{"formula": "Si", "case": "complex formed by tellurium on a lattice site and an interstitial fluorine atom, minimum-energy configuration at every charge state", "xc": "r²SCAN", "remark": "unreliable, as a carrier is only weakly bound", "slope of the formation energy with tensile biaxial strain in the (001) plane (charge 0) [meV/%]": -156, "slope of the formation energy with tensile strain under uniaxial stress along [110] (charge 0, minimum over orientations) [meV/%]": -86, "slope of the formation energy with tensile strain under uniaxial stress along [110] (charge 0, maximum over orientations) [meV/%]": -60}
{"formula": "β-Ga₂O₃", "sg": "C2/m, No. 12", "case": "iron atom occupying a gallium lattice site, minimum-energy configuration at every charge state", "xc": "DD-r2SCAN", "remark": "the spin is unsure; the supercell may bias an open shell's anisotropy; not checked against measurements", "slope of the formation energy with tensile biaxial strain in the (001) plane (charge +1, Fermi level at the valence band top) [meV/%]": 32, "slope of the formation energy with tensile strain under uniaxial stress along [100] (charge +1, Fermi level at the valence band top) [meV/%]": 32}
{"formula": "alpha-Al₂O₃", "case": "complex formed by a fluorine atom occupying an oxygen lattice site and a nitrogen atom occupying an oxygen lattice site, minimum-energy configuration at every charge state", "xc": "DD-r2SCAN", "remark": "the supercell may bias an open shell's anisotropy; not checked against measurements", "slope of the formation energy with tensile biaxial strain in the (001) plane (charge +1, Fermi level at the valence band top) [meV/%]": -21, "slope of the formation energy with tensile strain under uniaxial stress along [100] (charge +1, Fermi level at the valence band top, minimum over orientations) [meV/%]": -57, "slope of the formation energy with tensile strain under uniaxial stress along [100] (charge +1, Fermi level at the valence band top, maximum over orientations) [meV/%]": 21}
{"formula": "monoclinic ZrO2", "sg": "P21/c", "case": "interstitial F next to interstitial H, in its lowest form at each charge", "xc": "DD-r2SCAN", "remark": "the supercell may bias an open shell's anisotropy; not checked against measurements", "slope of the formation energy with tensile biaxial strain in the (001) plane (charge +1, Fermi level at the valence band top) [meV/%]": -35, "slope of the formation energy with tensile strain under uniaxial stress along [100] (charge +1, Fermi level at the valence band top) [meV/%]": 50}
{"formula": "InGaZnO4", "sg": "P2/m", "case": "W on Ga's site, with its cations ordered, in its lowest form at each charge", "xc": "r²SCAN", "remark": "the supercell may bias an open shell's anisotropy; not checked against measurements", "slope of the formation energy with tensile biaxial strain in the (001) plane (charge +2, Fermi level at the valence band top) [meV/%]": 65, "slope of the formation energy with tensile strain under uniaxial stress along [100] (charge +2, Fermi level at the valence band top) [meV/%]": 15}
{"formula": "MgO", "sg": "Fm-3m", "case": "P on O's site, in its lowest form at each charge", "xc": "HSE06", "remark": "the supercell may bias an open shell's anisotropy; not checked against measurements", "slope of the formation energy with tensile biaxial strain in the (001) plane (charge 0) [meV/%]": -294, "slope of the formation energy with tensile strain under uniaxial stress along [110] (charge 0, minimum over orientations) [meV/%]": -168, "slope of the formation energy with tensile strain under uniaxial stress along [110] (charge 0, maximum over orientations) [meV/%]": -112}
{"formula": "rutile SnO₂", "case": "silver atom occupying a tin lattice site, minimum-energy configuration at every charge state", "xc": "r²SCAN", "remark": "the supercell may bias an open shell's anisotropy; not checked against measurements", "slope of the formation energy with tensile biaxial strain in the (001) plane (charge 0) [meV/%]": 49, "slope of the formation energy with tensile strain under uniaxial stress along [100] (charge 0) [meV/%]": 10}
{"formula": "monoclinic HfO₂", "sg": "P2₁/c, No. 14", "case": "manganese atom occupying a hafnium lattice site, minimum-energy configuration at every charge state", "xc": "HSE06", "remark": "the supercell may bias an open shell's anisotropy; not checked against measurements", "slope of the formation energy with tensile biaxial strain in the (001) plane (charge 0) [meV/%]": 179, "slope of the formation energy with tensile strain under uniaxial stress along [100] (charge 0) [meV/%]": 33}